Ti3Co4Ga (space group R-3m, No. 166) / r2SCAN meta-GGA / mean Bader basin volume (Ti): 9.5 Å³ / mean Bader basin volume (Co): 15.1 Å³ / mean Bader basin volume (Ga): 13.7 Å³
C8H12Br4 (space group P2_1/c, No. 14) / r²SCAN+rVV10 / formation energy: -0.1 eV/atom
cubic perovskite barium ruthenate / r2SCAN meta-GGA / shear modulus: 98.6 GPa / Young's modulus: 248 GPa / Poisson ratio: 0.26 / density: 7.32 g/cm³ / hydrostatic bulk modulus: 172 GPa / universal anisotropy index: 0.02
Sc2Rh5AuB2 (space group P4/mbm, No. 127) / r2SCAN meta-GGA / unscreened plasma energy of free electrons: 3.85 eV / least unscreened plasma energy over polarisations: 2.29 eV / lowest plasmon: 19.08 eV / plasmonic quality −ε1/ε2 at 633 nm: 0.04 / sunlight absorbed by an opaque piece: 43 % / daylight through a 10 nm film: 20 %
α-aluminium fluoride (space group R-3c, No. 167) / r2SCAN meta-GGA / r2SCAN gap without the coupling: 9.08 eV [experiment: band gap 11.0 eV (approximate value)]
RhPd2Pt9 (space group P4/mmm, No. 123) / r2SCAN meta-GGA / shear modulus: 69.6 GPa / Young's modulus: 191 GPa / Poisson ratio: 0.37 / density: 18.9 g/cm³ / hydrostatic bulk modulus: 246 GPa / universal anisotropy index: 0.64
TiFe4Ga3 (space group Pmmm, No. 47) / r2SCAN meta-GGA / magnetic moment: 1.1 μB/atom
KTl(HF2)2 (space group I422, No. 97) / r2SCAN meta-GGA / volume: 14 Å³/atom
Nb5Ga2Ge (space group I4/mcm, No. 140) / r2SCAN meta-GGA / mean interband ε2 from 800 to 2500 nm: 36
CdMn5Cl12 (space group C2/m, No. 12) / r²SCAN+U+rVV10 / electron mass within layers: 1.3 m_e / electron density of states mass: 4.6 m_e / effective density of conduction states at 300 K: 2.5e+20 per cm³ / distance to the next conduction band of its spin: 0.03 eV / distance to the conduction bottom of the other spin: 0.04 eV / hole mass: 3.1 m_e
PdPtBi (space group C2/m, No. 12) / r2SCAN meta-GGA / absorption of a small sphere in water (400 to 700 nm): 17 μm²/μm³ / absorption of a small sphere in water (700 to 1350 nm): 4.2 μm²/μm³
C6H4Ag2N8 (space group Pna2_1, No. 33) / r²SCAN+rVV10 shifted to the HSE06 gap / onset of direct absorption at 1 per μm: 3.19 eV / calculated onset above band gap: 0.35 eV / onset of direct absorption at 10 per μm: 4.83 eV / direct absorption at 589 nm: 0.00 per μm / efficiency of an ideal solar cell 0.5 μm thick by direct absorption: 2.9 %
Ag4TiSe4 (space group I-42m, No. 121) / r²SCAN+rVV10 shifted to the HSE06 gap / calculated onset above band gap: 0.47 eV / onset of direct absorption at 10 per μm: 2.64 eV / direct absorption at 589 nm: 0.00 per μm / efficiency of an ideal solar cell 0.5 μm thick by direct absorption: 11.0 %
TbCu(SO4)(OH)3 (space group Pnma, No. 62) / r²SCAN+U / mean Bader basin volume (Tb): 13.5 Å³ / mean Bader basin volume (Cu): 9.5 Å³ / mean Bader basin volume (H): 2.5 Å³ / mean Bader basin volume (S): 3.5 Å³ / mean Bader basin volume (O): 14.5 Å³
La2Br5Cl (space group Pm) / r²SCAN+rVV10 / electron density of states mass: 25 m_e / effective density of conduction states at 300 K: 3.1e+21 per cm³ / distance to the next conduction band: 0.00 eV / hole mass: 2.1 m_e / hole density of states mass: 3.2 m_e / effective density of valence states at 300 K: 1.4e+20 per cm³
Ba4FeNbO8 (space group P2_1/c, No. 14) / r²SCAN+U / electrons per atom (filled shells, O 2p): 5.2 / band centre from the valence band top (filled shells, O 2p): -2.06 eV
YCuSe2 (space group P2/m, No. 10) / r2SCAN meta-GGA / elastic constant (C44): 39.1 GPa / elastic constant (C55): 18.4 GPa / elastic constant (C66): 24.2 GPa / elastic constant (C15): 6.3 GPa / elastic constant (C25): 8.0 GPa / elastic constant (C35): -2.9 GPa
HfTi6Sn4 (space group R-3m, No. 166) / r2SCAN meta-GGA / elastic constant (C11): 182 GPa / elastic constant (C12): 64.9 GPa / elastic constant (C13): 64.0 GPa / elastic constant (C33): 250 GPa / elastic constant (C44): 32.5 GPa / elastic constant (C14): -20.3 GPa
SrCu4As2 (space group R-3m, No. 166) / r2SCAN meta-GGA / states at the Fermi level: 0.21 per eV per atom
SrBeTh2N4 (space group Cmcm, No. 63) / r²SCAN shifted to the HSE06 gap + SOC / refractive index at 589 nm (along a): 2.73 / refractive index at 589 nm (along b): 2.64 / refractive index at 589 nm (along c): 2.59
AgMnOSe (space group P4/nmm, No. 129) / r2SCAN meta-GGA / shear modulus: 21.6 GPa / Young's modulus: 59.1 GPa / Poisson ratio: 0.37 / density: 5.65 g/cm³ / hydrostatic bulk modulus: 72.4 GPa / universal anisotropy index: 1.7
RbMo2O2F9 (space group P2/c, No. 13) / HSE06 hybrid DFT / calculated band gap: 5.5 eV
La2Pd2Ga (space group P4/mbm, No. 127) / r2SCAN meta-GGA / electrons per atom (filled shells, Ga 4s): 1.3 / band centre from the Fermi level (filled shells, Ga 4s): -5.88 eV / electrons per atom (filled shells, Ga 4p): 2.0 / band centre from the Fermi level (filled shells, Ga 4p): -1.71 eV
MgAg6Ge (space group P4/mmm) / r2SCAN meta-GGA / wavelength (dip in reflectance): 420 nm / reflectance (dip in reflectance): 54 %